Calculated properties

Within a mean-field microkinetic model on rev-vdW-DF2 (worse than guessing on published processes), thermal ALD of ScSi on Sc/Si-terminated ScSi(010) (axes c < a < b) from ScCp2Cl, then Si3H8 (doses: 10 Pa for 2 s then 100 Pa for 10 s, with 5 s purges) (remark: this model missed its lab check; the model has no silicide that is richer in Si; the model has no sink for the precursor's carbon, so any that stays limits growth; no growth of ScSi; that may be false, as this functional puts deposition too far uphill) is found to have a net growth per cycle (GPC) of Sc at 100 °C of 0.00 atoms/nm².
Within DFT (r2SCAN), an O atom (bonded to 1 In, 1 Ga and 2 Zn; to 2 In, 1 Ga and 1 Zn without the defect; 2.62 Å from the defect) at an O vacancy holding two H (charge 0; as two H on metals; the missing O was bonded to 2 In and 2 Zn; nearest metals In at 2.0 Å, Zn at 2.0 Å, Zn at 2.2 Å, In at 2.7 Å and Ga at 3.3 Å) in amorphous phase of InGaZnO$_{4}$ (3 K/ps quench) (remark: such values missed their lab check; a learned potential made the glass) is found to have a ¹⁷O C_Q of 3.75 MHz and a η (EFG) of 0.74.
gaseous TaOBr (name: bromooxotantalum) was studied in binary-encounter-Bethe (BEB) theory on G0W0 levels//ωB97X-D3(BJ) (remark: not checked against measurements; a ground state's spin is unsure), where its total electron ionization cross section at 70 eV equals 11.1 Å², its total electron ionization cross section at 100 eV equals 10.6 Å², its total electron ionization cross section at 200 eV equals 8.29 Å², its total electron ionization cross section at 500 eV equals 4.83 Å² and its total electron ionization cross section at 1000 eV equals 2.92 Å².
Te-substituted InSb (F-43m, 6.25% Te occupancy on the Sb site, 9.0×10²⁰ cm⁻³) (periodic array of neutral dopants, at the undoped r2SCAN+rVV10 lattice, no spin-orbit coupling) was studied in LAK on r2SCAN geometries (remark: not checked against measurements), where its impurity scattering potential for electrons (rms matrix element times cell volume) at q = 0.96 Å⁻¹ and 0.72 eV from the conduction band edge equals 39 eV Å³.
the Ga(C$_{2}$H$_{5}$)$_{3}$···Br pre-reaction complex for gas-phase abstraction leading to Ga(C$_{2}$H$_{4}$)(C$_{2}$H$_{5}$)$_{2}$ + HBr (doublet) was studied in r2SCAN-D4//ωB97X-D3(BJ) (remark: not checked against measurements), where its ΔH(298 K) relative to separated reactants equals -180.3 kJ/mol.
tetragonal (P42/nmc) HfO2 with Gd on 12.5% of the cation sites and compensating vacancies on 3.12% of the O sites (clamped to the polar phase's (111) plane at 0% biaxial strain, in its own lowest orientation, one quasi-random Hf28Gd4O62 cell) was studied in r2SCAN+rVV10 (remark: this method missed its lab check; the tetragonal cell is distorted, and is tetragonal only on average), where its tr(ε^S)/3 (static, relative) equals 35.0, its clamped out-of-plane static dielectric constant, with the fourfold axis tilted about 55° from the normal equals 30.3, its smallest principal component of the clamped static dielectric tensor equals 27.8, its middle eigenvalue of the static dielectric tensor at fixed strain equals 34.5 and its maximum principal static dielectric constant, strain-clamped equals 42.6.
The band of the rock of CH2 bonded to C and N (mixed with the rock of CH3 bonded to C; the lower in wavenumber of 2 such; 2 modes per cell) at the reacting site before the step O-H* + (O)2Hf(NEtMe)2* → (O)3Hf(NEtMe)* + HNEtMe (earlier: Hf(NEtMe)4 binds at O-H and loses NEtMe as HNEtMe, then the grafted group loses NEtMe as HNEtMe to another O-H) on amorphous SiO2 with 4.1 OH per nm² (1.5 nm² cell) was studied in r2SCAN+rVV10 (remark: one small patch, and a learned potential made the glass), where its band composition (share of the assigned motion) equals 45 %.
Si–O bond cleavage in Si(OSiH$_{3}$)F$_{2}$-OSiH$_{3}$ (a cluster model of SiO$_{2}$) by H$_{3}$PO$_{4}$ in aqueous solution (1 further explicit water, etchant at 1 mol/L, associative path) was studied in PBE0-D3(BJ)/SMD//B3LYP-D4 (remark: this method missed its lab check), where its ΔG of the reactant complex vs. separated reactants (25 °C) equals 29.5 kJ/mol, its ΔG of TS1 for Si-O bond formation at 25 °C with respect to the separate reactants equals 40.6 kJ/mol, its ΔG$_{IM}$ relative to the sum of the isolated reactants (adduct intermediate, T = 25 °C) equals 33.2 kJ/mol, its ΔG(TS2, Si–O cleavage + H transfer) vs. separated reactants at 25 °C equals 50.3 kJ/mol and its ΔG of the product complex vs. separated reactants (25 °C) equals 32.9 kJ/mol.
a Si dangling bond with three Si back-bonds in the near-interface region of Si(001) covered by HfSiO$_{4}$ (0.6 Å into the Si from interface 1, the upper (001) face of Si against HfSiO4, total charge 0, reaction: Si-H + H′2 → Si-H′ + HH′) was studied in r2SCAN + transition-state theory with a kT/h prefactor (remark: one path at one site in one model; the same calculation in HSE06 missed its lab check), where its log10(k$_{forward}$ [s⁻¹]), ZPE included, at 125 °C equals -8.0, its log10(k$_{forward}$ [s⁻¹]), ZPE included, at 400 °C equals 0.8, its decadic logarithm of the ZPVE-corrected rate constant of the reverse reaction in s⁻¹ at 125 °C equals -8.0 and its decadic logarithm of the ZPVE-corrected rate constant of the reverse reaction in s⁻¹ at 400 °C equals 0.8.
A Zn atom (bonded to 3 O; to 4 O without the defect; 2.49 Å from the defect) at interstitial H (charge -1; as a hydroxyl; nearest metals Zn at 2.5 Å, Ga at 2.5 Å, Ga at 2.6 Å, Zn at 2.9 Å and Ga at 3.1 Å) in amorphous indium gallium zinc oxide with an atomic ratio of In:Ga:Zn = 1:2:1 was studied in DFT (r2SCAN) (remark: not checked against measurements; a learned potential made the glass; it may ionize in a larger cell; metals trap two of the electrons, and in HSE06 such forms are almost never as stable as charge +1; includes a lasting rearrangement of the glass; without the cell's charged background, about 0.2 eV higher per unit of positive charge; with the core hole its sign may differ), where its initial-state Zn 1s core-level binding energy shift relative to the Zn average in the defect-free film equals 0.38 eV and its initial-state contribution to the Zn 1s binding energy shift, referenced to the same atom with no defect present equals 0.06 eV.
a single Ru adatom on bare rutile TiO2(110) (unreacted with the surface) was studied in DFT (PBEsol) (remark: the same calculation in r2SCAN+rVV10 missed its lab check; the intact adatom is only metastable; depends on the slab's thickness), where its E$_{bind}$ vs. free atom (> 0 if bound) equals 3.53 eV.
Within hybrid DFT (HSE06), oxygen-site nitrogen in A-La$_{2}$O$_{3}$ (net spin 1 μB at charge +6 and 0 μB at charge +5, in a metastable form at charge +5) (remark: it has rearranged away from the named sites; one charge is never the lowest (negative U); an unsure charge correction; the host itself traps this carrier about as well) is found to have a (6+/5+) CTL above the VBM of 0.66 eV and a (6+/5+) CTL below the CBM of 4.58 eV.
Within HSE06 on r2SCAN geometries, a Zn atom (bonded to 4 O; 2.50 Å from the defect) at interstitial H (charge -1; as a hydroxyl; nearest metals Zn at 2.5 Å, Zn at 2.6 Å, Zn at 2.7 Å, Zn at 2.8 Å and Zn at 2.9 Å) in amorphous indium zinc oxide with an atomic In:Zn ratio of 1:2 (remark: such values missed their lab check; a learned potential made the glass; it may ionize in a larger cell; metals trap two of the electrons, and in HSE06 such forms are almost never as stable as charge +1; includes a lasting rearrangement of the glass) is found to have a zinc-67 quadrupolar coupling C_Q of 25.8 MHz.
A surface Al atom (bonded to 9 Al, and to N of the adsorbate; level with the adsorbate-free surface's top heavy atom; one of 3 alike) beside the adsorbed product of the step NH2* → NH* + H* (earlier: NH2 is adsorbed alone) on bare Al(111) (coverage 0.91 per nm²) was studied in r2SCAN on r2SCAN+rVV10 geometries (remark: the product may have lower forms), where its ground-state partial charge on Al from Bader analysis equals 0.64 e and its QTAIM charge of Al in the presence of the core hole, including the hole's charge equals -0.63 e.
one adsorbed Ta atom on a (110)-oriented Mo substrate compressed by 3% along both in-plane directions was studied in r2SCAN+rVV10, where its nearest-neighbour distance to Mo at the saddle point for the most facile hop equals 2.43 Å, its saddle-point height over the outermost atom of the clean surface, lowest-energy hopping path equals 1.94 Å, its Bader charge at the saddle point of the lowest-barrier hop equals 0.30 e and its absolute value of the Hirshfeld-projected spin moment on the adatom, easiest-hop TS equals 0.00 Bohr magnetons.
The recoil ejection of S from the surface of initially bare Ru(0001), then modified (added S: 1.3 per nm²) (kick along the outward normal to the S atom, which has 3 S-Ru bonds to the surface and is outermost, 0.76 nm² cell at 0 K) was studied in r2SCAN molecular dynamics (remark: this method missed its lab check on differences between elements' cohesive energies; from the kinematics of one elastic head-on hit from behind, so not a sputtering threshold), where its min. He ion impact energy for threshold recoil equals 15.9 eV, its min. Ne ion impact energy for threshold recoil equals 6.62 eV, its min. Ar ion impact energy for threshold recoil equals 6.36 eV, its min. Kr ion impact energy for threshold recoil equals 7.85 eV, its min. Xe ion impact energy for threshold recoil equals 9.96 eV and its threshold electron energy for knock-on ejection equals 84.8 keV.
Within TASK on r2SCAN+rVV10 geometries, a short-circuited Re(0001)/Hf$_{0.5}$Zr$_{0.5}$O$_{2}$(001)/Re(0001) capacitor with a polar Pca2_1 film (8 cation planes thick, ordered alloy, hcp Re strained to fit the film, abrupt single-domain model, polarization counted from cubic fluorite) (remark: not checked against measurements; the electrode is strained by up to 5.5%) is found to have a through-thickness electric field in the film (positive along P, negative against it) of 5.7 MV/cm.
A Ga atom (neighbours O at 1.83, 1.93 and 1.93 Å; H at 1.59 Å; nearest metal Zn at 2.80 Å; 1.59 Å from the defect) at an O vacancy holding one H (charge -1; as H on metal; the missing O was bonded to 2 In and 1 Ga; nearest metals Ga at 2.0 Å, In at 2.4 Å, In at 2.4 Å, Zn at 3.1 Å and Ga at 3.1 Å) in amorphous indium gallium zinc oxide with an atomic ratio of In:Ga:Zn = 2:1:3 was studied in LAK ΔSCF on r2SCAN geometries (remark: not checked against measurements; a learned potential made the glass; it may ionize in a larger cell; metals trap two of the electrons, and in HSE06 such forms are almost never as stable as charge +1; includes a lasting rearrangement of the glass; without the cell's charged background, about 0.2 eV higher per unit of positive charge), where its Ga 2p core-level binding energy shift relative to the Ga average in the defect-free film equals -0.24 eV.
A beryllium–phosphorus defect pair ($\mathrm{Be_{In}}$–$\mathrm{P_{In}}$) in InP (charge +1, Cs symmetry, local vibrational mode: the 2nd highest of 14 found about its light atoms) was studied in HSE06 at r2SCAN's lattice (remark: further local modes may be missing; the cell may be too small), where its harmonic vibrational frequency (64-site supercell, single k-point) equals 472 1/cm.
Within rev-vdW-DF2//r2SCAN+rVV10, NF$_{3}$ adsorbed on amine-functionalized monoclinic HfO$_{2}$(001) with bridging NH$_{2}$ and bridging OH at 3.8 and 3.8 per nm², respectively (coverage 0.95 per nm², reacted: split into NF2 (on N) and F (on Hf), 1 F-N bond opened) (remark: not checked against measurements; the surface is metastable, as it has a lower form; other products may be lower) is found to have a reactive adsorption energy from the gas (negative if exothermic) of -2.57 eV.
An O atom (bonded to 3 In at 2.06 to 2.12 Å) (the lower in coupling of 2 such) in amorphous In-Ga-Zn oxide (In:Ga:Zn = 10:1:1) (defect-free, quenched sample 6) was studied in DFT (r2SCAN) (remark: such values missed their lab check; a learned potential made the glass), where its ¹⁷O C_Q equals 4.38 MHz and its η (EFG) equals 0.19.
The band of the antisymmetric Ge-B stretch of BH2 bonded to two Ge (mixed with the motion of the slab's own bonds; one mode per cell) at the reacting site after the step B2H6(g) → BH3* + BH3(g) (at two bonded surface atoms (bare Ge and bare Ge)) on otherwise H-passivated (110) surface of Ge (1.4 nm² cell) was studied in DFT (PBEsol) (remark: the product may have lower forms), where its average length of the stretching bonds equals 2.234 Å.
Within r2SCAN + T-matrix, interstitial P in wurtzite AlN (P63mc) (charge +5) (remark: not checked against measurements; the defect's scattering is probably a little low; a charged defect's resonance can depend on the cell's size; its structure depends on the supercell's size) is found to have a lowest resonance frequency in phonon scattering from the phase shifts, including broad resonances of 5.2 THz.
Within DFT (r2SCAN), C11b-WSi$_{2}$ (114)[1$\bar{1}$0] STGB with interstitial B (most stable interstitial site, one solute atom per 0.82 nm²) (remark: not checked against measurements) is found to have a segregation energy referenced to an interstitial site in bulk WSi$_{2}$ (negative values favor segregation) of -1.85 eV.